Computed values

| Crystal | Space group | System | Method | Remark | Result |
|---|---|---|---|---|---|
| Na<sub>2</sub>AsPS<sub>4</sub> | #1 | +1% uniaxial deformation along [001] | GGA-PBEsol | - | calculated smallest direct gap 1.461 eV |
| Hf3VC2N2 | P4mm | - | BEEF-vdW | doubtful: the cell isn't fully relaxed | energy of formation -1.13 eV per atom |